DFT results

crystal; system; method; remark; ¹⁷O Fermi contact term [MHz]; axial component of the ¹⁷O hyperfine tensor, (A∥ − A_iso)/2 [MHz]
baddeleyite-type HfO2; complex formed by Nb incorporated on the Hf sublattice and Si incorporated on the Hf sublattice, charge -2, spin 1/2, about C1 symmetry, nucleus: O with 3 Hf at 2.07 to 2.15 Å, 6.22 Å from the atom with the most spin; r²SCAN on HSE06 geometries; "may be spin-contaminated; in a test radical the isotropic part was over 25% off the all-electron value"; 29.7; 3.82